Crystal & Symmetry & System & Theory & Calculated band gap [eV] \\
\hline
monoclinic Bi2Al2Pt4Zr3Hf & C2, #5 & - & HSE06 hybrid DFT & 1.25 \\
trigonal RuV2 & P-3m1, #164 & (10-10) surface, 10.9 Å slab & HSE06 hybrid DFT & 0.00 \\